DFT results

We ran DD-PBE0 on HSE06 geometries on the V_O–V_Hf pair in monoclinic hafnium oxide (space group P21/c) (charge -3, spin 1/2, on the O site with 3 Hf at a mean 2.08 Å, about C1 symmetry, nucleus: O with 4 Hf at 2.12 to 2.26 Å, 4.88 Å from the atom with the most spin) (remark: the sign means little, as η is near 1) and found that its ¹⁷O quadrupole coupling constant is -0.80 MHz. When the N_O–B_Si pair in α-quartz silica (space group P3221) (charge -1, spin 1/2, about C1 symmetry, nucleus: O with 2 Si at 1.60 to 1.63 Å, 2.73 Å from the atom with the most spin, the higher in isotropic coupling's size of 2 such) is calculated with r2SCAN on HSE06 geometries, the ¹⁷O quadrupole coupling constant is -5.05 MHz and the atomic spin population (Voronoi partitioning) is 0.031 electrons.